Calculated properties

compound  symmetry  case  theory  result
Mo₃Al₈  C2/m  -  r2SCAN with spin-orbit coupling  signed inversion gap at the r2SCAN level (positive if normal, negative if inverted) 0.10 eV
Rb2WSe4  Pnma  -  a photodiode's simulation (drift-diffusion, with HSE06's gap and carriers and r2SCAN+rVV10's spectrum)  product of 3 dB bandwidth and QE 0.00 GHz
CuIn₃Sb₂Te₂  P4̄m2  -  r2SCANh  calculated E_g (direct) 0.58 eV; mass density 5.78 g/cm^3; energy above the convex hull of competing phases 10 meV atom⁻¹
Ba4Cu3Mn2O4S4  Ibam  (001) surface  r²SCAN  workfunction 4.89 eV
Na2Sr2Ag15  R-3m  -  r²SCAN  mass density 7.83 g/cm^3; energy above the convex hull of competing phases 8 meV atom⁻¹; cohesive energy per atom 2.70 eV/atom; DOS(E_F) 0.28 per eV per atom
ordered K₀.₆₂₅Li₀.₃₇₅TiO₅As  P1  -  r2SCANh, of the electrons alone, at long wavelengths  Δn 0.110; refractive index 1.799
Zr₆GaC₄  Cmcm  -  r2SCAN, Reuss's bound at 300 K  r2SCAN Reuss-averaged bulk modulus at 300 K 170.0 GPa
RbAuPb₂  Cmcm  -  r²SCAN  magnetic moment per atom 0.00 μB per atom